DFT results

When Ag$_{2}$CuPSe$_{4}$ (I-4, #82) is calculated with GAM, the electron band mass is 0.10 m₀.
We ran HSE06 on SrO$_{2}$ (Pna2$_{1}$, #33) (in the unit cell of CaO$_{2}$) and found that its theoretical band gap E$_{g}$ is 5.86 eV.
We ran r²SCAN on KLiSnS$_{2}$ (C2/m, #12) (pressure: 1 GPa) and found that its lowest q = 0 optical phonon frequency ν$_{opt}$ (minus sign if imaginary) is 31.84 cm^-1.
When YPt3B2 (P6/mmm) is calculated with HSE06, the theoretical band gap E$_{g}$ is 0.00 eV.
We ran r²SCAN on AlVO$_{4}$ (Fd-3m, #227) and found that its lowest q = 0 optical phonon frequency ν$_{opt}$ (minus sign if imaginary) is 153.2 cm^-1, its average high-frequency dielectric constant is 4.026, its directionally averaged long-wavelength refractive index is 2.006 and its extraordinary minus ordinary refractive index is 0.000.
We ran r²SCAN on Zr$_{2}$InN (R3m, #160) and found that its ΔE$_{f}$ is -1.21 eV/atom.
When In$_{3}$GaS$_{3}$Se$_{3}$ (R3, #146) ((0001) biaxial strain, ε = -1%) is calculated with r²SCAN (remark: without LO-TO splitting), the highest optical phonon frequency at Γ is 294 cm^-1.
When Mg$_{2}$WAu$_{3}$ (P4/mmm, #123) is calculated with MACE-MPA-0 (machine-learned potential), the G$_{H}$ is 44.19 GPa, the Hill Young's modulus E$_{H}$ is 118.4 GPa, the elastic constant C$_{11}$ is 173.8 GPa, the elastic constant C$_{12}$ is 90.99 GPa, the elastic constant C$_{13}$ is 108.3 GPa and the elastic constant C$_{33}$ is 143.0 GPa.
We ran PBEsol on ZrCr$_{2}$ (Fd-3m, #227) (in the unit cell of TaCr$_{2}$) and found that its magnetic moment is 0.00 Bohr magnetons per atom.
We ran r²SCAN on NbMo (Cmmm) (remark: without LO-TO splitting) and found that its highest optical phonon frequency at Γ is 247 cm^-1.
When AuCu I is calculated with PET-OMAD-S (machine-learned potential), the lowest q = 0 optical phonon frequency ν$_{opt}$ (minus sign if imaginary) is 145.4 cm^-1.
When MgPbSn$_{4}$Se$_{6}$ (P2/m, #10) is calculated with HSE06, the theoretical band gap E$_{g}$ is 0.00 eV.